Simulation summary

Zinc on the copper site in wurtz-kesterite ZnCu2SiS4 (2a site (0.25, 0.33, 0.75), most favorable growth conditions for the defect) was studied in r²SCAN with HSE06 band edges (remark: further charges may be stable), where its E_form at the VBM (q = +1) equals -0.63 eV, its E_form at the VBM (q = -1) equals 4.46 eV and its E_form at the VBM (q = -3) equals 11.24 eV.
Li on Sr's site in Sr3O(CO4) in I4/mcm (site 8h at 0.18 0.68 0) was studied in r²SCAN with HSE06 band edges, where its ε(1+/1-) − E_v equals 1.13 eV and its E_c − ε(1+/1-) equals 5.45 eV.
Within DD-RSH-CAM, Se on As's site in TaRuAs in F-43m is found to have an ε(1+/0) − E_v of 1.12 eV and an E_c − ε(1+/0) of 0.00 eV.
Within DFT-HSE06, rhombohedral Mn2Ba3O8(10-11) in R-3m, no. 166 (half a plane of Ba termination above Ba and O, from the bulk band edges) is found to have an ionization energy of 4.58 eV.
orthorhombic SnSCNF(011) in Pnma, no. 62 (Sn termination above NF) was studied in r²SCAN+rVV10, where its outward relaxation of surface Sn atoms relative to the slab center equals -0.23 Å.
Within r²SCAN+U, a substitutionally disordered alloy of Ni(TaxSb1−x)2O6 (x = 0.75) in P4_2/mnm, no. 136 is found to have a formation enthalpy of -2.50 eV/atom.
Within DFT-r2SCAN, tetragonal Ga2Zr3(110) in P4/mbm, no. 127 (half a plane of Zr termination above Zr) is found to have an average surface stress (f_xx + f_yy)/2 (positive in tension) of 1.2 N/m.
tetragonal Zn5V4(100) in I4/mmm, no. 139 (2 Zn termination above V) was studied in DFT-r2SCAN, where its electron work function equals 3.59 eV.
tetragonal CaSr4O5(110) in I4/m, no. 87 (SrO termination above SrO and CaO) was studied in DFT-r2SCAN, where its E_surf equals 1.01 J/m².
A pair made of lutetium at the hafnium position and tungsten at the hafnium position in monoclinic HfO2 in P2_1/c, no. 14 was studied in DFT-HSE06, where its ε(1+/0) − E_v equals 3.04 eV, its E_c − ε(1+/0) equals 2.65 eV, its ε(0/1-) − E_v equals 3.71 eV, its E_c − ε(0/1-) equals 1.98 eV, its ε(1-/2-) − E_v equals 5.26 eV and its E_c − ε(1-/2-) equals 0.43 eV.
A pair made of scandium at the silicon position and a carbon monovacancy in 4H-SiC in P6_3mc, no. 186 was studied in DFT-HSE06, where its E_b (Fermi level at the valence band maximum, positive = bound) equals 2.05 eV, its E_b (Fermi level in the middle of the gap, positive = bound) equals 2.56 eV, its E_b (Fermi level at the conduction band minimum, positive = bound) equals 1.99 eV and its E_b (neutral pair from neutral constituents, positive = bound) equals 3.93 eV.
Ca on Y's site in CaY2ZrO6 in R3 (site 3a at 0 0 0.72) was studied in r²SCAN with HSE06 band edges, where its ε(0/1-) − E_v equals 1.16 eV and its E_c − ε(0/1-) equals 5.07 eV.
Within r²SCAN+U, rhombohedral SnNiF6(01-12) in R-3, no. 148 (half a plane of F termination above 2 F and NiSn, from the bulk band edges) is found to have an ionization energy of 9.92 eV.
Within r²SCAN with HSE06 band edges, antimony at the germanium position in tetragonal Ga2ZnGeN4 in I-42m, no. 121 (equilibrated with the crystal's decomposition phases) is found to have an E_form at the VBM (q = +1) of 0.48 eV and an E_form at the VBM (q = 0) of 3.45 eV.
Within r²SCAN with HSE06 band edges, Si on Al's site in TiFeRhAl in F-43m (in the growth that favours it most) is found to have an E_form at the VBM (q = +1) of 0.37 eV and an E_form at the VBM (q = 0) of 1.66 eV.
Within r²SCAN+rVV10 with HSE06 band edges, hydrogen in an interstitial position in cubic Ca3AsCl3 in Pm-3m, no. 221 (at the defect's most favorable μ limit) (remark: further charges may be stable) is found to have an E_form at the VBM (q = +1) of 0.54 eV and an E_form at the VBM (q = -1) of 3.19 eV.